DFT results

formula	space group	case	method	result
ZrTa2Mo6	P-31m	-	HSE06	formation energy -0.04 eV per atom
monoclinic PdSeO3	P21/m	-0.8% (001) biaxial strain	HSE06	calculated min. direct gap 3.140 eV